Computed values

1. Hf₀.₅Zr₀.₅O₂:Sn (6.25 cat%) in the monoclinic P21/c phase, lattice-matched to the polar phase's (001) plane under +2% biaxial strain, own minimum-energy orientation, cation disorder from a single Hf₁₅Zr₁₅Sn₂O₆₄ SQS: DFT (PBEsol) (remark: not checked against measurements) mean static permittivity (at fixed strain) 19.2, static permittivity normal to the film (at fixed strain, with its long axis in the film's plane and its twofold axis in the film's plane) 22.0, mean optical permittivity 5.10, lowest principal static permittivity (at fixed strain) 16.1, middle principal static permittivity (at fixed strain) 19.5, highest principal static permittivity (at fixed strain) 22.1